crystal, space group, case, functional, remark, "Q (V_Hf mechanism, equilibrium, Hf-rich, from the most stable site) [eV]", "equilibrium activation energy for diffusion by the Hf vacancy mechanism, relative to its most stable site (C-rich limit) [eV]"
HfC, Fm-3m, "dissolved Zr, rich limits set by the pure elements or spontaneous vacancies, ignoring other compounds", PBEsol on r2SCAN geometries, the same calculation in r2SCAN missed its lab check; this route is in doubt, 13.04, 11.82